LuTaO4 (No. 88) by DFT-HSE06 -> calculated E_gap 6.04 eV